First-principles data

hybrid DFT (HSE06) run on Y2CoMnO6 (Cm, monoclinic) finished: formation energy from the elements = -2.67 eV/atom
DD-RSH-CAM with spin-orbit coupling run on silicon diselenide (SiSe2) (P2_1/c, monoclinic) finished: calculated electronic band gap = 3.74 eV; vs observed: SiSe2 (phase not stated): band gap 2.4 eV
DFT (r2SCAN) run on Mn5FeCr6N12 (Cmmm, orthorhombic) finished: total magnetic moment per atom = 0.00 μ_B/atom
DFT (r2SCAN) run on Gd2Al2Si3O12 (I4_1/acd, tetragonal) finished: atomic volume = 10.9 Å^3/atom
DFT (r2SCAN) run on HfGe4O10 (C2/m, monoclinic) finished: hydrogenic donor ionization energy ED = 36.4 meV, effective Bohr radius of a hydrogenic donor = 14.0 Å, effective static dielectric constant seen by a point charge = 14.1
DFT (r2SCAN) run on Zr6C5Sb2 (P-3m1, trigonal) finished: total magnetic moment per atom = 0.00 μ_B/atom
DFT (r2SCAN) run on Cu2NiSi (P4/nmm, tetragonal) finished: atomic volume = 11.2 Å^3/atom
hybrid DFT (HSE06) run on Na2NbSbO6 (R-3) finished: calculated electronic band gap = 4.94 eV